Computed values

Within HSE06, a neutral missing carbon atom (site 3 of 3) in ordered Zr₀.₂₅Ti₁.₇₅C (#6) (36-atom cell) is found to have a density of states within about 0.4 eV of the Fermi level of 0.524 states/eV per atom.

A neutral missing niobium atom in Nb₂InC MAX phase (#194) (32-atom cell) was studied in r²SCAN+rVV10, where its density of states within about 0.4 eV of the Fermi level equals 0.416 states/eV per atom.

Within HSE06, Ti₂Ni₂CuAl₅ (#127) is found to have a density of states within about 0.4 eV of the Fermi level of 0.291 states/eV per atom.

Within r²SCAN+SOC, copper-site germanium in La₂Cu₂O₅ (#55) (1 in 8) is found to have a density of states within about 0.4 eV of the Fermi level of 0.185 states/eV per atom.

Rb substituting for K in K2HfTaO6 (Fm-3m) (1 in 8) was studied in optB88-vdW, where its density of states within about 0.4 eV of the Fermi level equals 0.479 states/eV per atom.

Fe2Co5Ni3 (P3m1) was studied in HISS, where its density of states within about 0.4 eV of the Fermi level equals 0.265 states/eV per atom, its spin polarisation near the Fermi level equals -25.99 % and its largest spin moment on one atom equals 3.058 μB.

Within HSE06, zirconium-site sodium (site 1 of 2) in ordered Zr₀.₈Ti₀.₂C (#12) (1 in 12) is found to have a density of states within about 0.4 eV of the Fermi level of 0.257 states/eV per atom.

A neutral missing tellurium atom (next to 1 Mn and 2 Ti) in a sheet of Ti₂MnTe₆ (27-atom cell) was studied in PBEsol, where its density of states within about 0.4 eV of the Fermi level equals 0.561 states/eV per atom, its spin polarisation near the Fermi level equals -21.68 % and its largest spin moment on one atom equals 3.106 μB.

Within AM05, a neutral missing tin atom (site 1 of 5) in La₃ScSn₁₂ (#123) (32-atom cell) is found to have a density of states within about 0.4 eV of the Fermi level of 0.580 states/eV per atom.

Sc4Zn (I4/mmm) was studied in PBEsol, where its density of states within about 0.4 eV of the Fermi level equals 1.448 states/eV per atom.

Within HSE06, Hf3Rh4In (C2/m) is found to have a density of states within about 0.4 eV of the Fermi level of 0.493 states/eV per atom.

Hf5Sb4 (I4/m) was studied in LDA, where its density of states within about 0.4 eV of the Fermi level equals 0.871 states/eV per atom.